First-principles data

Compound & Symmetry & Case & Functional & Remark & Result \\
\hline
product complex of the gas-phase ligand exchange Cu(iPr-amd) + BCl3 → CuCl + BCl2N(C(CH3)(NCH(CH3)2))(CH(CH3)2) & - & singlet; iPr-amd: N,N'-diisopropylacetamidinate & ωB97M-V//ωB97X-D3(BJ) & not checked against measurements & enthalpy at 298 K relative to the separated reactants -288.7 kJ/mol \\
formation of B* and Me-amd* from BN(C(CH₃)(NCH₃))(CH₃)* on the (0001) facet of Co & - & Me-amd: N,N'-dimethylacetamidinate & r2SCAN+rVV10//rev-vdW-DF2 & not checked against measurements & reaction energy (each species adsorbed separately) 1.34 eV \\
wurtzite GaN & P6₃mc & nitrogen–nitrogen defect pair (Nᵢ–Nᵢ), charge 0, C1 symmetry, local vibrational mode: the 4th highest of 7 found about its light atoms, in a phonon gap & r²SCAN & its lab check passed, but had no case like this & harmonic wavenumber 459 cm-1; harmonic wavenumber (¹⁵N in place of ¹⁴N at both of the defect's N) 455 cm-1; harmonic wavenumber (¹⁵N in place of ¹⁴N at a nearby N) 453 cm-1 \\
low-density amorphous InGaZnO₄ (mass density 5.53 g/cm³) containing an H_i defect & - & 168-atom sample no. 3, Fermi level at the conduction band minimum, against ½H2 & DD-PBE0 & a learned potential made the glass; the activation energy is too high, to judge by measurements & lowest formation energy plus long-range migration barrier (charge +1) 0.75 eV \\
theta-Al₂O₃ & - & aluminum-site vacancy (V_Al), on the Al site with 4 O neighbours at a mean 1.77 Å, net spin 2 μB at charge -1 and 1 μB at charge -2, in a metastable form at charge -2 & HISS & such barriers missed their lab check, and real ones can be far lower & Marcus capture barrier (electron capture at charge -1) 1.53 eV; Marcus capture barrier (hole capture at charge -2) 0.36 eV \\
amorphous mixed oxide of indium, gallium and zinc in the atomic proportions 10:1:1 & - & In atom (bonded to 5 O; 3.35 Å from the defect) at an O vacancy holding two H (charge +2; as one H on metal and a hydroxyl; the missing O was bonded to 2 Ga and 1 Zn; nearest metals Ga at 1.8 Å, Zn at 1.9 Å, Ga at 2.8 Å, Ga at 3.2 Å and In at 3.5 Å) & LAK on r2SCAN geometries & such values missed their lab check, which had only other elements; a learned potential made the glass & quadrupole coupling C_Q of ¹¹⁵In 252 MHz \\
reaction MoCp2Cl2(g) + SiH4(g) → Mo(s) + 2 CpH(g) + SiCl2(g) + H2(g) & - & - & RPBE//rev-vdW-DF2 & this method missed its lab check, putting depositions too far uphill & electronic reaction energy 0.36 eV; reaction free energy with each gas at 1 bar (200 °C) -1.30 eV; reaction free energy with each gas at 1 bar (300 °C) -1.63 eV; reaction free energy with each gas at 1 bar (400 °C) -1.96 eV \\
the reaction SiI2OCH(CH2N(CH3)2)(CH3)* → dmap* + SiI2* on Ni/Si-terminated NiSi(010) (axes b < a < c) & - & dmap: 1-dimethylamino-2-propoxide & optB88-vdW//rev-vdW-DF2 & the same calculation in rev-vdW-DF2 missed its lab check; the surface itself rearranges & activation barrier from the adsorbed reactant 0.39 eV \\
baddeleyite (ZrO₂) & - & vacancy–strontium defect pair (V_O–Sr_Zr), charge -2, on the O site with 3 Zr at 2.05 to 2.16 Å & r²SCAN & such values missed their lab check, which had only other elements & initial-state Zr 3d binding-energy shift from the perfect crystal (one atom 2.7 Å from the defect's centre) -1.01 eV; initial-state Zr 3d binding-energy shift from the perfect crystal (one atom 2.8 Å from the defect's centre) -0.76 eV; initial-state Zr 3d binding-energy shift from the perfect crystal (one atom 3.8 Å from the defect's centre) -0.38 eV \\
gas-phase dissociation CrCp(CO)2(NO) → CrCp(CO)2 + NO & - & - & r2SCAN-D4//ωB97X-D3(BJ) & not checked against measurements; the double hybrid and the other functionals disagree & bond dissociation energy at 0 K 3.26 eV \\
single Ar atom inserted into amorphous WSi₂ & - & in one cell, at the highest saddle of the easiest endless path, with nearby atoms Si 2.39, W 2.39, Si 2.80 Å away, without zero-point energy & RPBE on rescaled r2SCAN geometries & not checked against measurements; a site's energy may be too low, if the glass itself settled; a cell of the glass isn't fully settled; the settled glass's own saddles weren't calculated, which makes the barrier unsure; a most stable site has a host atom moved to another place, and a lower one may have been missed; the chain of hops may not join up in DFT; for H in metallic glasses such barriers are mostly above the measured ones; a learned potential made the glass & activation energy of diffusion 4.58 eV \\
aqueous oxidation of the Si-H bond of SiH₂(SiH₃)-H (a cluster model of silicon) by peracetic acid with HF & - & 3 further explicit waters, etchant at 1 mol/L, its parts already together, one-step oxidation & LC-ωPBE-D3(BJ)/SMD//B3LYP-D4 & this method missed its lab check & Gibbs energy barrier at 25 °C (largest rise from the reactants or any minimum reached first) 156.2 kJ/mol; log10 of the Eyring rate per bond in s⁻¹ (25 °C, 1 mol/L of preassociated etchant) -14.6 \\
Pt(111) (clean surface) & - & ordered monolayer of the phosphonic acid C4H11O3P (R-PO(OH)2 → RPO3* + H2, R = butyl), 4.28 molecules per nm², 2 per cell & optB88-vdW on rev-vdW-DF2 geometries & not checked against measurements & reaction energy per molecule (from the uncoated surface and the gas, negative if favourable) -0.29 eV \\
vacant Si site near the boundary between Al₂O₃ and a Si(001) substrate & - & 4.6 Å into the Si from interface 1, the upper (001) face of Si against Al2O3, at a site bonded to 4 Si, Fermi level at the VBM of Si, against Si & r²SCAN & one site in one model; a nearby site is lower; a lower state of another sort isn't counted; not checked against measurements & formation energy (charge +2) 3.71 eV \\
isolated Pt atom on a single MoSe₂ layer & - & - & HSE06//r2SCAN+rVV10 & the same calculation in r2SCAN+rVV10 missed its lab check on barriers & hopping diffusion barrier in the easiest direction 0.636 eV \\
precursor complex in the gas-phase ligand metathesis of NbH₂Cl₃ with AlH₃ giving NbH₃Cl₂ and AlH₂Cl & - & singlet & ωB97X-D3(BJ) & - & Al-Cl distance (bond that the reaction forms) 3.46 Å; Al-Cl Mayer bond order (bond that the reaction forms) 0.00 \\
clean C54 TiSi₂(001) surface & - & surface Ti atom (bonded to H and 7 Si, and to C of the adsorbate; level with the adsorbate-free surface's top heavy atom) beside intact adsorbed SiH3(NiPr2), coverage 0.64 per nm² & r2SCAN ΔSCF on r2SCAN+rVV10 geometries & its lab check passed, but had no case like this; the thin slab distorts; the surface is metastable, as it has a lower form; a bond of the surface opens & core-level Ti 2p3/2 binding-energy shift (relative to the substrate's own line) 0.55 eV; initial-state part of the Ti 2p3/2 shift (relative to the substrate's own line) 0.95 eV; final-state (screening) part of the Ti 2p3/2 shift (relative to the substrate's own line) -0.40 eV \\
ferroelectric orthorhombic (Pca2_1) Hf₀.₅Zr₀.₅O₂(001) sandwiched between short-circuited Si-terminated CoSi₂(001) electrodes & - & 8 cation planes thick, ordered alloy, fluorite-type CoSi2 strained to fit the film, abrupt single-domain model, polarization counted from cubic fluorite, with 1/2 O added for each outermost cation at its top interface & TASK on r2SCAN+rVV10 geometries & not checked against measurements; the electrode is strained by up to 5.1% & difference between the polarities in the two interfaces' mean electron barrier (polarized up minus down) -0.98 eV \\
adsorbed Pt monomer on compressively strained Ti(0001) (3%, biaxial) & - & - & PBEsol & not checked against measurements; probably depends on the cell's size; the program warned about an electronic state; the clean slab's structure differs between functionals & hopping diffusion barrier in the easiest direction 0.271 eV \\
Ni₃Si & Pm3̄m & vacancy-assisted scandium migration, starting from Sc on Ni's site and a vacancy of Ni, whose lowest pair has Sc moved to Si's site & r²SCAN & this method missed its lab check; an upper bound & activation energy of diffusion at a fixed vacancy concentration 0.84 eV \\
the reaction HCOOH* → HCO* + OH* on Rh(211) precovered with 9.4 CO per nm² & - & 1.07 nm² cell & optB88-vdW//rev-vdW-DF2 & the same calculation in rev-vdW-DF2 missed its lab check on clean surfaces' barriers & activation barrier from the adsorbed reactant 1.96 eV; reverse activation barrier from the separately adsorbed products 1.39 eV; energy of the transition state relative to the gas-phase reactant 1.18 eV; energy of the transition state less that on the clean surface, both relative to the gas 1.57 eV \\
amorphous In-Ga oxide (In:Ga = 1:1) & - & O atom (bonded to 2 In and 1 Ga at 1.84 to 2.17 Å), defect-free, quenched sample 5 & r2SCAN with semicore states & such values missed their lab check; a learned potential made the glass & quadrupole coupling C_Q of ¹⁷O 6.20 MHz \\
the gas-phase dissociation GaMe2(iPr-amd)⁺ → GaMe2⁺ + iPr-amd & - & iPr-amd: N,N'-diisopropylacetamidinato & ωB97M-V//ωB97X-D3(BJ) & not checked against measurements & dissociation energy at 0 K 2.93 eV \\
Si-I & - & selenium–gallium defect pair (Se_Si–Ga_Si), charge 0, spin 1/2, about C3v symmetry, nucleus: Si with 4 Si at 2.36 Å, 5.84 Å from the atom with the most spin, mean of 3 alike & PBEsol on HSE06 geometries & probably depends on the cell's size; the isotropic part lacks core polarization & isotropic ²⁹Si hyperfine coupling a -18.6 MHz; axial ²⁹Si hyperfine coupling b (A∥ = a + 2b) -0.25 MHz \\
Ni₂Al₃ & P3̄m1 & (101̄0)-oriented surface, D513 structure, 17.3 Å slab, relaxed in the 1×1 cell, cut between atomic planes 1.16 Å apart, with Al outermost on one side and Ni and Al on the other, on the side cut with Ni and Al outermost, for the Al atom 0.03 Å below the outermost atom & r²SCAN & - & outward displacement from the bulk site -0.17 Å; lateral displacement from the bulk site 0.01 Å; Bader charge 1.44 e; shortest Al-Ni distance 2.424 Å \\
tin-doped InSb (F-43m) with a dopant concentration of 9.0×10²⁰ atoms/cm³ (6.25% of the indium replaced) & - & periodic array of neutral dopants, at the undoped r2SCAN+rVV10 lattice, no spin-orbit coupling & LAK on r2SCAN geometries & not checked against measurements; the sampled k-points may miss some valleys & Fermi level above the conduction band edge (undoped host with as many electrons in jellium) 0.996 eV \\
gaseous WO2(OtBu)2 & - & name: bis(tert-butoxo)dioxotungsten & ωB97M-V without VV10//ωB97X-D3(BJ) & not checked against measurements & mean static electronic polarizability 22.4 Å³ \\
monoclinic HfO₂ & - & titanium–fluorine defect pair (Ti_Hf–F_O), charge -1, spin 1, on the O site with 3 Hf at a mean 2.08 Å, about C1 symmetry, nucleus: F with 2 Hf at 2.10 to 2.22 Å and 1 Ti at 2.22 Å, part of the defect, 2.22 Å from the atom with the most spin & DD-PBE0 on HSE06 geometries & - & isotropic ¹⁹F hyperfine coupling a -0.14 MHz; axial ¹⁹F hyperfine coupling b (A∥ = a + 2b) 5.45 MHz; net spin on the atom (in its Voronoi cell) 0.039 electrons \\
Ta₂C & P3̄m1 & nitrogen hopping between interstitial positions, at the highest saddle for diffusion within the (001) plane, N next to 3 Ta & r²SCAN & - & Bader charge of N -1.56 e; Bader volume of N 10.1 Å³ \\
bare θ-TaN(0001), ending in Ta & - & ordered monolayer of the thiol C18H38S (R-SH → RS* + ½ H2, R = octadecyl), 5.38 molecules per nm², 2 per cell & rev-vdW-DF2 & this kind of calculation missed its lab check; such changes were mostly too negative & change in work function on coating -2.57 eV \\
α-quartz SiO₂ & - & oxygen–zirconium defect pair (Oᵢ–Zr_Si), charge +1, spin 1/2, about C1 symmetry, nucleus: Si with 4 O at 1.59 to 1.71 Å, 2.52 Å from the atom with the most spin & HSE06 & the isotropic part lacks core polarization & principal ²⁹Si hyperfine value (smallest in size) 4.78 MHz; principal ²⁹Si hyperfine value (middle in size) 9.12 MHz; principal ²⁹Si hyperfine value (largest in size) 9.38 MHz \\
bare Ru(0001) & - & band of the antisymmetric deformation of CH3 bonded to Si (mixed with the antisymmetric deformation of CH3 bonded to Ru and Si; 2 modes per cell) at the reacting site before the step SiMe3* → SiMe2* + Me* (earlier: SiMe3(NMe2) dissociates at its bond to NMe2), 1.0 nm² cell & PBEsol & such values missed their lab check in r2SCAN+rVV10 & harmonic wavenumber (intensity-weighted mean) 1376 cm-1 \\